## lacunar spinel GeSe8V4 (No. 216), (001) surface plane, 5.0 Å film
DFT (r2SCAN) results
remark: doubtful: it includes the strain energy of another functional's geometry
E_surf: 0.25 J/m^2

## AlMnNiRu (No. 216), (110) surface plane, 6.2 Å film
hybrid DFT (HSE06) results
remark: doubtful: it includes the strain energy of another functional's geometry
E_surf: 2.07 J/m^2

## Au2CoLa5 (No. 55), (010) surface plane, 12.4 Å film
HSEsol results
WF: 2.64 eV

## AgGa2La8 (No. 12)
DFT (PBEsol) results
DOS near EF (about ±0.4 eV): 1.159 states/eV per atom
Hill shear modulus: 10.42 GPa
Young's modulus (Voigt–Reuss–Hill average): 28.71 GPa
Poisson's ratio (Voigt–Reuss–Hill average): 0.377
polycrystalline longitudinal elastic wave velocity vl: 2.755 km/s
polycrystalline transverse sound velocity: 1.222 km/s

## Ag2Mg6Rh (No. 164), neutral O interstitial, 36-atom cell
DFT (PBEsol) results
DOS near EF (about ±0.4 eV): 0.352 states/eV per atom

## Al4Cu2Ni3Pt (No. 156), (11-20) surface plane, 4.0 Å film
hybrid DFT (HSE06) results
remark: doubtful: it includes the strain energy of another functional's geometry
E_surf: 1.53 J/m^2

## InLaMgSr (No. 99)
hybrid DFT (HSE06) results
remark: doubtful: it includes the strain energy of another functional's geometry
formation energy per atom: -0.33 eV atom⁻¹

## GaAlBi2 (I-42d)
DFT (PBEsol) results
lowest q = 0 optical phonon frequency ν_opt (minus sign if imaginary): 34.07 cm-1

## AlAs2Ga (No. 1)
DFT (PBEsol) results
cell length a: 4.024 Å
lattice parameter b: 6.964 Å
length of lattice vector c: 10.63 Å

## Mo2O6TiV (No. 146), Hf-for-Ti substitution, 1 in 4
r2SCAN+rVV10 results
remark: doubtful: the cells may differ in a second way, such as a distortion that only some of them made, so their differences needn't come from the stated change
DOS near EF (about ±0.4 eV): 0.154 states/eV per atom
spin polarization near EF: 10.71 %

## Mg3SeS2 (Pm)
hybrid DFT (HSE06) results
harmonic average of the effective mass of holes over crystal directions: 0.750 mₑ
MgSe–MgS mixing energy (R3m endmembers as reference): 7.789 meV per atom

## Hf3ZrNi4Au2 (Amm2)
DFT (r2SCAN) results
volume: 15.9 Å³ per atom